dielectric-dependent r²SCAN hybrid on r²SCAN geometries predicts that Ti on C's site at the 90° Shockley partial in C [Fd-3m] (Burgers vector 1/6⟨112⟩, line along ⟨110⟩, glide plane (111), core structure: glide set, with the double-period reconstruction, one defect per 10.1 Å of line) (remark: the same calculation in r2SCAN missed its lab check in Si) has a defect–dislocation binding energy for q = 0, positive for attraction of 4.14 eV. HSE06 on r²SCAN geometries predicts that interstitial B at the Si core of the basal 90° Shockley partial in CSi [P6₃mc] (4H polytype, Burgers vector 1/3⟨1-100⟩, line along ⟨11-20⟩, glide plane (0001), core structure: glide set, with the single-period reconstruction, one defect per 12.3 Å of line) (remark: the same calculation in r2SCAN missed its lab check in Si) has a defect–dislocation interaction energy, attraction counted as positive, Fermi energy 0.76 eV above the valence band edge of 1.97 eV and a defect–dislocation interaction energy, attraction counted as positive, Fermi energy 2.61 eV above the valence band edge of 4.69 eV. DFT-r2SCAN gives Zn on Si's site at the Lomer edge dislocation in Si [Fd-3m] (Burgers vector 1/2⟨110⟩, line along ⟨110⟩, glide plane (001), core structure: 5/7 ring, one defect per 15.4 Å of line) (remark: this method missed its lab check; may be much too strong, as the cell's other dislocations add to the shear; the crystal between the cell's cores is strongly sheared) a binding energy to the dislocation (positive = attractive) for a mid-gap Fermi level, charge state -2 at the core and -1 in the bulk of 1.15 eV, a defect–dislocation binding energy for q = 0, positive for attraction of 0.99 eV, a defect–dislocation binding energy for q = -1, positive for attraction of 1.07 eV and a defect–dislocation binding energy for q = -2, positive for attraction of 1.22 eV. DFT-r2SCAN predicts that interstitial H at the Ga core of the 90° Shockley partial in GaSb [F-43m] (Burgers vector 1/6⟨112⟩, line along ⟨110⟩, glide plane (111), core structure: glide set, with the double-period reconstruction, one defect per 17.3 Å of line) (remark: this method missed its lab check in Si; includes the potential of a charged line, which depends on the cell) has a defect–dislocation interaction energy, attraction counted as positive, Fermi energy 0.07 eV above the valence band edge of 1.28 eV and a defect–dislocation interaction energy, attraction counted as positive, Fermi energy 0.37 eV above the valence band edge of 1.15 eV.